* [Ca(SO4)(H2O)5] (solvent: water), pentagonal bipyramidal, singlet, ligand bound by 2 sulfuryl O; ligand, in any protonation state: sulfate: ωB97M-V/SMD//B3LYP-D4 with 12 explicit outer waters total intrinsic atomic orbital charge on the outer waters 0.17 e
* [Fe(C2H6O2)(H2O)4]³⁺(aq), octahedral, sextet, ligand bound by 2 alcohol OH, protonated at coordinated alcohol O ×2; ligand, in any protonation state: ethylene glycol: ωB97M-V/SMD//B3LYP-D4 with 12 explicit outer waters total intrinsic atomic orbital charge on the outer waters 1.00 e
* aqueous [TiOF(H2O)4]⁺, octahedral, singlet: ωB97M-V/SMD//B3LYP-D4 with 12 explicit outer waters total intrinsic atomic orbital charge on the outer waters 0.48 e
* [Hf(NH2O)(OH)3(H2O)2] (solvent: water), pentagonal bipyramidal, singlet, ligand bound by 1 O on N and 1 amine N; ligand, in any protonation state: hydroxylamine: ωB97M-V/SMD//B3LYP-D4 with 12 explicit outer waters total intrinsic atomic orbital charge on the outer waters -0.19 e
* [Ru(C7H6N2)(H2O)5]³⁺(aq), octahedral, doublet, ligand bound by 1 ring N, protonated at ring N; ligand, in any protonation state: benzimidazole: ωB97M-V/SMD//B3LYP-D4 with 12 explicit outer waters total intrinsic atomic orbital charge on the outer waters 0.90 e
* [Pb(C2O4)(H2O)3] (solvent: water), square pyramidal, singlet, ligand bound by 2 carboxyl O; ligand, in any protonation state: oxalate: ωB97M-V/SMD//B3LYP-D4 with 12 explicit outer waters total intrinsic atomic orbital charge on the outer waters 0.00 e
* aqueous [Zr(H3SiO4)2(OH)2(H2O)3], pentagonal bipyramidal, singlet, ligand bound by 2 O, protonated at O ×6; ligand, in any protonation state: silicate: ωB97M-V/SMD//B3LYP-D4 with 12 explicit outer waters total intrinsic atomic orbital charge on the outer waters 0.16 e
* [VOCl2(H2O)3] (solvent: water), octahedral coordination, spin doublet: ωB97M-V/SMD//B3LYP-D4 with 12 explicit outer waters total intrinsic atomic orbital charge on the outer waters 0.30 e
* [Co(C4H3O6)(H2O)3]⁻ anion in water, octahedral, quartet, ligand bound by 1 alcohol O, 1 alcohol OH and 1 carboxyl O, protonated at coordinated alcohol O; ligand, in any protonation state: L-tartrate: ωB97M-V/SMD//B3LYP-D4 with 12 explicit outer waters total intrinsic atomic orbital charge on the outer waters -0.32 e
* aqueous [CuI(H2O)4]⁺, square pyramidal, doublet: ωB97M-V/SMD//B3LYP-D4 with 12 explicit outer waters total intrinsic atomic orbital charge on the outer waters 0.50 e
* [BiCl5(H2O)]2- in aqueous media, geometry: octahedral, multiplicity: 1: ωB97M-V/SMD//B3LYP-D4 with 12 explicit outer waters (remark: a species may have a lower form) total intrinsic atomic orbital charge on the outer waters -0.33 e
* [VOF2(H2O)3] (solvent: water), octahedral coordination, spin doublet: ωB97M-V/SMD//B3LYP-D4 with 12 explicit outer waters total intrinsic atomic orbital charge on the outer waters 0.10 e
* [Co(HPO4)(H2O)5]⁺ dissolved in water, octahedral, singlet, ligand bound by 1 phosphoryl O, protonated at phosphoryl O; ligand, in any protonation state: phosphate: ωB97M-V/SMD//B3LYP-D4 with 12 explicit outer waters total intrinsic atomic orbital charge on the outer waters 0.55 e
* [NiCl3(H2O)3]⁻ anion in water, octahedral triplet, two unpaired electrons: ωB97M-V/SMD//B3LYP-D4 with 12 explicit outer waters total intrinsic atomic orbital charge on the outer waters -0.11 e
* [Ce(OH)(H2O)8]²⁺(aq), capped square antiprismatic, doublet: ωB97M-V/SMD//B3LYP-D4 with 12 explicit outer waters total intrinsic atomic orbital charge on the outer waters 0.39 e
* [Fe(CH3O3S)(H2O)5]²⁺(aq), octahedral, sextet, ligand bound by 1 sulfuryl O; ligand, in any protonation state: methanesulfonate: ωB97M-V/SMD//B3LYP-D4 with 12 explicit outer waters total intrinsic atomic orbital charge on the outer waters 0.81 e
* [Cu(C2H4NO2)(H2O)] (solvent: water), T-shaped, singlet, ligand bound by 1 amine N and 1 carboxyl O; ligand, in any protonation state: glycinate: ωB97M-V/SMD//B3LYP-D4 with 12 explicit outer waters total intrinsic atomic orbital charge on the outer waters -0.10 e
* [Al(C2H7O7P2)(H2O)4]²⁺(aq), octahedral, singlet, ligand bound by 2 phosphoryl O, protonated at alcohol O and phosphoryl O ×3; ligand, in any protonation state: 1-hydroxyethane-1,1-diphosphonate: ωB97M-V/SMD//B3LYP-D4 with 12 explicit outer waters total intrinsic atomic orbital charge on the outer waters 0.88 e
* aqueous [Cu(C2H3O2)2]⁻, linear, singlet, ligand bound by 2 carboxyl O; ligand, in any protonation state: acetate: ωB97M-V/SMD//B3LYP-D4 with 12 explicit outer waters total intrinsic atomic orbital charge on the outer waters -0.37 e
* aqueous [Si(H3SiO4)2(OH)2], tetrahedral, singlet, ligand bound by 2 O, protonated at O ×6; ligand, in any protonation state: silicate: ωB97M-V/SMD//B3LYP-D4 with 12 explicit outer waters total intrinsic atomic orbital charge on the outer waters 0.33 e
* [Ni(C3H4N2)(OH)(H2O)4]⁺ dissolved in water, octahedral, triplet, ligand bound by 1 ring N, protonated at ring N; ligand, in any protonation state: imidazole: ωB97M-V/SMD//B3LYP-D4 with 12 explicit outer waters total intrinsic atomic orbital charge on the outer waters 0.11 e
* [Zn(C4H4O5)(H2O)5] (solvent: water), octahedral, singlet, ligand bound by 1 carboxyl O, protonated at alcohol O; ligand, in any protonation state: L-malate: ωB97M-V/SMD//B3LYP-D4 with 12 explicit outer waters total intrinsic atomic orbital charge on the outer waters -0.01 e
* aqueous [Hf(NCS)(OH)3(H2O)2], octahedral, singlet, ligand bound by 1 N; ligand, in any protonation state: thiocyanate: ωB97M-V/SMD//B3LYP-D4 with 12 explicit outer waters total intrinsic atomic orbital charge on the outer waters 0.02 e
* [Hg(C3H4N2)(OH)(H2O)2]⁺ dissolved in water, seesaw, singlet, ligand bound by 1 ring N, protonated at ring N; ligand, in any protonation state: imidazole: ωB97M-V/SMD//B3LYP-D4 with 12 explicit outer waters total intrinsic atomic orbital charge on the outer waters 0.09 e
* [Cu(C6H4O2)2]2- in aqueous media, square planar, doublet, ligand bound by 4 phenolic O; ligand, in any protonation state: catecholate: ωB97M-V/SMD//B3LYP-D4 with 12 explicit outer waters total intrinsic atomic orbital charge on the outer waters -0.64 e
* [Bi(C2O4)(H2O)6]⁺ dissolved in water, square antiprismatic, singlet, ligand bound by 2 carboxyl O; ligand, in any protonation state: oxalate: ωB97M-V/SMD//B3LYP-D4 with 12 explicit outer waters total intrinsic atomic orbital charge on the outer waters 0.39 e
* [WO2(C6H4O2)(OH)(H2O)]⁻ anion in water, octahedral, singlet, ligand bound by 2 phenolic O; ligand, in any protonation state: catecholate: ωB97M-V/SMD//B3LYP-D4 with 12 explicit outer waters total intrinsic atomic orbital charge on the outer waters -0.09 e
* [Ni(C6H4O2)(OH)(H2O)3]⁻ anion in water, octahedral, triplet, ligand bound by 2 phenolic O; ligand, in any protonation state: catecholate: ωB97M-V/SMD//B3LYP-D4 with 12 explicit outer waters total intrinsic atomic orbital charge on the outer waters -0.40 e
* [VO2F2(OH)]2- in aqueous media, singlet, trigonal-bipyramidal structure: ωB97M-V/SMD//B3LYP-D4 with 12 explicit outer waters total intrinsic atomic orbital charge on the outer waters -0.48 e
* aqueous [MoF3(OH)2(H2O)]⁻, octahedral, triplet: ωB97M-V/SMD//B3LYP-D4 with 12 explicit outer waters total intrinsic atomic orbital charge on the outer waters -0.07 e
* [Co(C2H3N3)(H2O)5]³⁺(aq), octahedral, singlet, ligand bound by 1 ring N, protonated at ring N; ligand, in any protonation state: 1,2,4-triazole: ωB97M-V/SMD//B3LYP-D4 with 12 explicit outer waters total intrinsic atomic orbital charge on the outer waters 0.89 e
* [Ni(HO2)(OH)(H2O)4] (solvent: water), octahedral, triplet, ligand bound by 1 O, protonated at O; ligand, in any protonation state: peroxide: ωB97M-V/SMD//B3LYP-D4 with 12 explicit outer waters total intrinsic atomic orbital charge on the outer waters -0.05 e